Within a learned potential, quasi-harmonic to first order, on a structure that the potential relaxed and DFT didn't, orthorhombic palladium monogermanide (PdGe) (No. 62) is found to have a mean linear thermal expansion at 300 K by a learned potential of 11.3 10⁻⁶/K, a mean Grüneisen parameter at 300 K by a learned potential of 1.95, a thermal pressure coefficient at 300 K by a learned potential of 4.89 MPa/K, a thermal expansion along a at 300 K by a learned potential of 17.9 10⁻⁶/K, a thermal expansion along b at 300 K by a learned potential of -4.6 10⁻⁶/K and a thermal expansion along c at 300 K by a learned potential of 20.5 10⁻⁶/K. Within r²SCAN, monoclinic thallium zirconium sulfide Tl<sub>2</sub>ZrS<sub>3</sub> (No. 11) is found to have a hole mass in the heaviest direction of 1.25 mₑ, a holes' distance to the next band at their edge of 0.53 eV, an electrons' least distance to the next band, among the states near their edge of 0.15 eV, a holes' least distance to the next band, among the states near their edge of 0.42 eV and a mean mass of the heavier carrier of 1.29 mₑ.